Crystal  Case  Method  Remark  Infrared intensity (per cell, field normal to the surface) [km/mol]
H/Si(110) (H-capped everywhere but the reacting site)  band of the rock of CH3 bonded to Ga (mixed with the bend of SiH bonded to three Si; the 3rd highest in wavenumber of 3 such; one mode per cell) at the reacting site after the step Ga(CH3)3(g) → Ga(CH3)2* + CH3* (at two bonded surface atoms (bare Si and bare Si)), 1.3 nm² per periodic cell  r2SCAN+rVV10  not checked against measurements; the product may have lower forms  0.1
β-Si3N4(0001) covered with NH2 (6.0 nm⁻²) and NH (6.0 nm⁻²)  band of the C-C stretch of CH bonded to two C and Ru (mixed with the bend of CH bonded to two C and Ru; 2 modes per cell) at the reacting site after the step N-H* + Ru(EtCp)(dmpd) → N-Ru(EtCp)* + Hdmpd (dmpd = 2,4-dimethylpentadienyl), 1.5 nm² per periodic cell  r2SCAN+rVV10  not checked against measurements; the product may have lower forms  0.3
α-cristobalite SiO2(101) with 4.9 single silanols per nm²  band of the O-H stretch of hydrogen-bonded OH bonded to Si (one mode per cell) at the reacting site after the step O-HfBr3* + H2S → O-HfBr2(SH)* + HBr (earlier: HfBr4 binds at O-H and loses Br as HBr), 1.6 nm² cell  rev-vdW-DF2  not checked against measurements; the product may have lower forms  220
hydroxyl-covered (0001) face of alpha-Al2O3 with 15.3 bridged OH groups/nm²  band of the skeletal bend at C bonded to O and Ru (mixed with the skeletal bend at Ru bonded to six C and O; the highest in wavenumber of 3 such; one mode per cell) at the reacting site after the step Ru(dmbd)(CO)3 → Ru(dmbd)(CO)2* + CO (dmbd = 2,3-dimethylbutadiene), 1.4 nm² per periodic cell  rev-vdW-DF2  not checked against measurements; the product may have lower forms  42